First-principles data

According to Meep, on r²SCAN, Dy$_{4}$CoCu$_{3}$ [Pmm2] has an ER of the wire-grid polarizer (WGP) at 248 nm of 20.7 dB and a 248 nm transmittance as a wire-grid polarizer of 44 %.
At the Meep, on r²SCAN level, AgCu$_{4}$Nd [F-43m, #216] shows an ER of the wire-grid polarizer (WGP) at 248 nm of 25.2 dB and a 248 nm transmittance as a wire-grid polarizer of 45 %.
According to Meep, on r²SCAN+D4 with the gap of HSE06, alpha-GeTe has an ER of the wire-grid polarizer (WGP) at 248 nm of 20.2 dB and a 248 nm transmittance as a wire-grid polarizer of 49 %.
At the Meep, on r²SCAN+rVV10 level, SrHg$_{2}$Sn$_{2}$ [C2/m] shows an ER of the wire-grid polarizer (WGP) at 248 nm of 17.4 dB and a 248 nm transmittance as a wire-grid polarizer of 46 %.
According to Meep, on r²SCAN, Fe$_{2}$MoAl [Fm-3m] has an ER of the wire-grid polarizer (WGP) at 248 nm of 24.9 dB and a 248 nm transmittance as a wire-grid polarizer of 49 %.
At the Meep, on r²SCAN+rVV10 level, AsSe$_{2}$ [P-3m1] shows an ER of the wire-grid polarizer (WGP) at 248 nm of 30.3 dB and a 248 nm transmittance as a wire-grid polarizer of 59 %.
At the an index that was given by hand level, rhombohedral Al$_{4}$C$_{3}$ [R-3m] (gap: HSE06, wavelength: 248, period: 100, width: 30, height: 150) (remark: with an index that was given by hand) shows an ER of the wire-grid polarizer (WGP) at 248 nm of 42.0 dB, a 248 nm transmittance as a wire-grid polarizer of 38 %, a Re(ñ) of the film at 248 nm of 3.21 and a k$_{film}$(248 nm) of 2.19.
At the Meep, on r²SCAN+U with the gap of HSE06 level, Mg$_{2}$VO$_{3}$ [P-3m1] shows an ER of the wire-grid polarizer (WGP) at 248 nm of 7.5 dB and a 248 nm transmittance as a wire-grid polarizer of 74 %.
At the Meep, on r²SCAN with the gap of HSE06 level, triclinic NiV$_{2}$O$_{6}$ shows an ER of the wire-grid polarizer (WGP) at 248 nm of 30.4 dB and a 248 nm transmittance as a wire-grid polarizer of 45 %.
At the Meep, on r²SCAN level, L10 NiCu shows an ER of the wire-grid polarizer (WGP) at 248 nm of 22.5 dB and a 248 nm transmittance as a wire-grid polarizer of 44 %.
At the Meep, on r²SCAN+rVV10 level, Nb$_{3}$AsTe$_{3}$ [P6$_{3}$/m] shows an ER of the wire-grid polarizer (WGP) at 248 nm of 34.9 dB and a 248 nm transmittance as a wire-grid polarizer of 44 %.
According to Meep, on r²SCAN, Nd$_{2}$Ru$_{3}$Pd [R-3m] has an ER of the wire-grid polarizer (WGP) at 248 nm of 26.7 dB and a 248 nm transmittance as a wire-grid polarizer of 50 %.